First-principles data

## low-density non-crystalline InGaZnO4 (mass density 5.24 g/cm³), O atom (bonded to 1 In, 2 Ga and 1 Zn at 1.93 to 2.19 Å), defect-free, quenched sample 1
HSE06 on r2SCAN geometries results
remark: such values missed their lab check; a learned potential made the glass
C_Q(¹⁷O): -1.83 MHz

## a-InGaZnO (In:Ga:Zn = 2:1:2), O atom (bonded to 3 In; 3.28 Å from the defect) at an O vacancy holding two H (charge +2; as one H on metal and a hydroxyl; the missing O was bonded to 2 In, 1 Ga and 1 Zn; nearest metals Zn at 1.9 Å, In at 2.2 Å, Ga at 2.4 Å, In at 2.6 Å and Zn at 3.2 Å)
r²SCAN results
remark: such values missed their lab check; a learned potential made the glass
C_Q(¹⁷O): 4.98 MHz
electric field gradient asymmetry parameter: 0.29

## amorphous oxide of Ga and Zn in the atomic ratio 1:5, O atom (bonded to 4 Zn; 2.42 Å from the defect) at an O vacancy (charge +2; the missing O was bonded to 4 Zn; nearest metals Zn at 1.9 Å, Zn at 2.4 Å, Zn at 2.7 Å, Zn at 2.8 Å and Ga at 3.1 Å)
LAK on r2SCAN geometries results
remark: such values missed their lab check; a learned potential made the glass; includes a lasting rearrangement of the glass
C_Q(¹⁷O): -1.67 MHz

## amorphous oxide of In and Ga in the atomic ratio 3:1, O atom (bonded to 4 In; 3.51 Å from the defect) at interstitial H (charge -1; as a hydroxyl; nearest metals In at 2.6 Å, Ga at 2.6 Å, In at 2.8 Å, In at 2.8 Å and In at 3.1 Å)
LAK on r2SCAN geometries results
remark: such values missed their lab check; a learned potential made the glass; it may ionize in a larger cell; metals trap two of the electrons, and in HSE06 such forms are almost never as stable as charge +1; includes a lasting rearrangement of the glass
C_Q(¹⁷O): 1.75 MHz

## Ga2O3 with an amorphous structure, O atom (bonded to 3 Ga at 1.87 to 1.95 Å) (the 2nd highest in coupling of 3 such), defect-free, quenched sample 1
LAK on r2SCAN geometries results
remark: such values missed their lab check; a learned potential made the glass
C_Q(¹⁷O): 5.90 MHz

## a-InGaZnO (In:Ga:Zn = 3:1:2), O atom (bonded to 3 In and 1 Zn; 3.91 Å from the defect) at interstitial H (charge -1; as a hydroxyl; nearest metals Ga at 2.3 Å, In at 2.7 Å, In at 2.7 Å, Zn at 3.1 Å and In at 3.2 Å)
LAK on r2SCAN geometries results
remark: such values missed their lab check; a learned potential made the glass; metals trap two of the electrons, and in HSE06 such forms are almost never as stable as charge +1; includes a lasting rearrangement of the glass
C_Q(¹⁷O): -1.57 MHz

## amorphous oxide of In and Zn in the atomic ratio 2:1, O atom (bonded to 3 In and 1 Zn; to 4 In without the defect; 3.62 Å from the defect) at interstitial H (charge +1; as a hydroxyl; nearest metals Zn at 2.4 Å, In at 2.7 Å, In at 2.7 Å, Zn at 2.8 Å and In at 2.9 Å)
HSE06 on r2SCAN geometries results
remark: such values missed their lab check; a learned potential made the glass; includes a lasting rearrangement of the glass
C_Q(¹⁷O): -1.24 MHz

## a-InGaZnO (In:Ga:Zn = 2:1:1), O atom (bonded to 4 In; 2.84 Å from the defect) at an O vacancy (charge 0; the missing O was bonded to 2 In and 2 Zn; nearest metals Zn at 1.6 Å, In at 1.9 Å, In at 2.2 Å, Zn at 2.4 Å and In at 3.5 Å)
HSE06 on r2SCAN geometries results
remark: such values missed their lab check; a learned potential made the glass
C_Q(¹⁷O): 2.06 MHz

## amorphous In-Zn oxide (In:Zn = 1:3), O atom (bonded to 3 In and 1 Zn at 1.98 to 2.31 Å), defect-free, quenched sample 2
LAK on r2SCAN geometries results
remark: such values missed their lab check; a learned potential made the glass; the sign means little, as η is near 1
C_Q(¹⁷O): 1.55 MHz

## amorphous oxide of Ga and Zn in the atomic ratio 1:2, O atom (bonded to 1 Ga and 2 Zn; 3.72 Å from the defect) at interstitial H (charge +1; as a hydroxyl; nearest metals Zn at 2.3 Å, Zn at 2.4 Å, Ga at 2.5 Å, Zn at 2.5 Å and Zn at 2.6 Å)
r²SCAN results
remark: such values missed their lab check; a learned potential made the glass
C_Q(¹⁷O): 4.54 MHz
electric field gradient asymmetry parameter: 0.34

## a-InGaZnO (In:Ga:Zn = 4:2:3), O atom (bonded to 3 In and 1 Zn; 2.91 Å from the defect) at interstitial H (charge +1; as a hydroxyl; nearest metals Zn at 2.3 Å, Zn at 2.6 Å, Zn at 2.7 Å, In at 2.8 Å and In at 2.8 Å)
HSE06 on r2SCAN geometries results
remark: such values missed their lab check; a learned potential made the glass
C_Q(¹⁷O): 1.80 MHz

## amorphous In-Zn oxide (In:Zn = 1:1), O atom (neighbours Zn at 1.90 Å (which has 4 O), Zn at 1.96 Å (4 O), In at 2.18 Å (5 O), In at 2.44 Å (6 O); 1.56 Å from the defect) at an O vacancy (charge +2; the missing O was bonded to 3 In and 2 Zn; nearest metals In at 2.0 Å, In at 2.4 Å, Zn at 2.5 Å, Zn at 2.7 Å and In at 2.7 Å)
LAK on r2SCAN geometries results
remark: such values missed their lab check; a learned potential made the glass
C_Q(¹⁷O): 1.47 MHz
electric field gradient asymmetry parameter: 0.53